Calculated properties

Q: What does HSE06 hybrid DFT give for tetragonal SnBaCl₄ (space group P4/mmm, no. 123)?
A: The calculated band gap is 3.5 eV.

Q: What does DD-r2SCANH give for tetragonal NbCs₃O₄ (space group I-42m, no. 121)?
A: The calculated band gap is 6.3 eV.

Task: estimate the HSE06+D3 result for trigonal sulphur (space group P3₂21, no. 154) (uniaxially strained by +0.5% along [0001]).
Answer: calculated band gap 3.4 eV
Experiment gives unstrained S (Fddd) a band gap of 2.5 eV.

Task: estimate the HSEsol result for Pb2TeS (space group P4/mmm).
Answer: calculated band gap 0.4 eV